Computed values

## amorphous InGaZnO4 (cooled at 270 K/ps), Zn atom (bonded to 4 O; 3.92 Å from the defect) at an O vacancy (charge 0; the missing O was bonded to 1 In, 2 Ga and 1 Zn; nearest metals Ga at 1.5 Å, Zn at 1.7 Å, Ga at 2.4 Å, In at 2.5 Å and In at 3.5 Å)
DFT-r2SCAN results
remark: such values missed their lab check; a learned potential made the glass
C_Q (e²qQ/h) of ⁶⁷Zn: -13.0 MHz
electric field gradient asymmetry parameter: 0.32

## gaseous WSF, name: fluorosulfidotungsten
ωB97X-D3(BJ) results
r(W-S): 2.109 Å
r(W-F): 1.891 Å
F–W–S interatomic angle: 147 deg